First-principles data

Calculations on neutral Be on the Au site (Be_Au) in B20 AuBe (Be-rich limit, 32-atom supercell) with PBEsol (remark: doubtful) yield a ΔE_f of 0.29 eV. With r2SCAN, we obtain for neutral interstitial Ge (Ge_i) in GeSi2 in P-3m1, #164 (-1.2% biaxial strain in the (0001) plane (cubic {111}), 54-atom supercell, Ge-rich conditions) (remark: doubtful: it includes the strain energy of another functional's geometry) a ΔE_f of 4.62 eV. With r2SCAN+D3(BJ), we obtain for the neutral H interstitial (H_i) in TaNb3PN3 in Pm, #6 (relative to the pure elements, supercell of 32 atoms) (remark: doubtful: it includes the strain energy of another functional's geometry) a ΔE_f of 0.20 eV. With PBE+D3, we obtain for a neutral Lu vacancy defect (Vac_Lu) in LaLuCO in R3m, #160 (relative to the pure elements, supercell of 28 atoms) (remark: doubtful: it includes the strain energy of another functional's geometry) a ΔE_f of 6.01 eV. Calculations on neutral Te on the Hg site (Te_Hg) (site 2 of 2) in ZnCd2Hg3S3Te3 in Cm, #8 (relative to the pure elements, supercell of 36 atoms) with r2SCAN yield a ΔE_f of 1.86 eV. With PBEsol, we obtain for a neutral Li vacancy in LiCuIn2Te4 in I-4 (under +2% of biaxial strain in the (001) plane, 32-atom cell, from the pure elements) a ΔE_f of 2.12 eV. With SevenNet-l3i5+D3(BJ) (machine-learned potential), we obtain for a neutral O vacancy defect (Vac_O) (next to 1 Al and 1 As) in Al2AsPO8 in P222, #16 (relative to the pure elements, supercell of 24 atoms) a ΔE_f of 0.39 eV. With PET-OMat-S (machine-learned potential), we obtain for a neutral Se-on-Te antisite (site 1 of 2) in Ge4SSeTe2 in Pm (under -1.5% of biaxial strain in the (010) plane (on the ordered crystal's own axes), 32-atom cell, from the pure elements) a ΔE_f of -0.40 eV. With PET-MAD-S 1.6 (machine-learned potential), we obtain for a neutral Nb vacancy defect (Vac_Nb) in NbMoSSe3 in P3m1, #156 (relative to the pure elements, supercell of 24 atoms) (remark: doubtful: it includes the strain energy of another functional's geometry) a ΔE_f of 4.99 eV. Calculations on neutral Ti on the Hf site (Ti_Hf) (site 1 of 4) in Hf4TiS2Se8 in P3m1, #156 (relative to the pure elements, supercell of 45 atoms) with PBE+D3(BJ) yield a ΔE_f of 0.70 eV. With PBE+D3(BJ), we obtain for neutral S on the Sb site (S_Sb) (3-fold site) in Sb2STe2 in R3m, #160 (relative to the pure elements, supercell of 35 atoms) a ΔE_f of 1.61 eV. With PBE+D3(BJ), we obtain for a neutral Se-on-Te antisite (site 3 of 3) in Mo4S4SeTe3 in Pm (24-atom cell, from the pure elements) a ΔE_f of -0.62 eV. Calculations on a neutral Se vacancy defect (Vac_Se) (site 2 of 3) in Cd5ZnSe3Te3 in Cm, #8 (relative to the pure elements, supercell of 36 atoms) with SevenNet-0 (machine-learned potential) yield a ΔE_f of 2.47 eV. With PBE, we obtain for the neutral N interstitial (N_i) in WMo2C3 in P-6m2, #187 (relative to the pure elements, supercell of 24 atoms) (remark: doubtful: it includes the strain energy of another functional's geometry) a ΔE_f of 4.38 eV. Calculations on neutral Si on the Ge site (Si_Ge) in Sn2GeSiO8 in P2/m, #10 (relative to the pure elements, supercell of 48 atoms) with PBEsol (remark: doubtful) yield a ΔE_f of -2.62 eV. Calculations on neutral Na on the Sb site (Na_Sb) (site 2 of 2) in NaSb in P2_1/c, #14 (Sb-rich limit, 32-atom supercell) with r2SCAN yield a ΔE_f of 1.55 eV. With LDA, we obtain for a neutral Si vacancy (site 3 of 5) in SnGeSi14 in P-42m (32-atom cell, from the pure elements) a ΔE_f of 3.11 eV. With optB86b-vdW, we obtain for a neutral Na interstitial in Na3AlP2 in C2/c (24-atom cell, from the pure elements) (remark: doubtful: it includes the strain energy of another functional's geometry) a ΔE_f of 1.05 eV. With r2SCAN, we obtain for a neutral Hf vacancy defect (Vac_Hf) in HfSiC2 in R3m, #160 (relative to the pure elements, supercell of 28 atoms) a ΔE_f of 7.52 eV. Calculations on neutral Si on the W site (Si_W) (next to 4 Ge and 6 Si) in WGeSi in Cmmm, #65 (relative to the pure elements, supercell of 36 atoms) with MACE-MPA-0 (machine-learned potential) yield a ΔE_f of 3.26 eV. Calculations on a neutral Pb vacancy defect (Vac_Pb) (site 4 of 5) in Pb5HfTi4O15 in Cm, #8 (relative to the pure elements, supercell of 25 atoms) with r2SCAN yield a ΔE_f of 5.43 eV. With PBEsol, we obtain for a neutral O vacancy defect (Vac_O) (next to 1 Ge, 1 Hf and 1 Si) in HfGe2SiO8 in Cmmm, #65 (relative to the pure elements, supercell of 24 atoms) a ΔE_f of 4.61 eV. With TPSS, we obtain for a neutral Sb vacancy defect (Vac_Sb) in SnSb2Te4 in R-3m, #166 (relative to the pure elements, supercell of 28 atoms) (remark: doubtful: it includes the strain energy of another functional's geometry) a ΔE_f of 1.17 eV. Calculations on a neutral Sc vacancy defect (Vac_Sc) (site 2 of 2) in ScInN2 in P2/m, #10 (relative to the pure elements, supercell of 24 atoms) with SevenNet-l3i5 (machine-learned potential) yield a ΔE_f of 7.14 eV.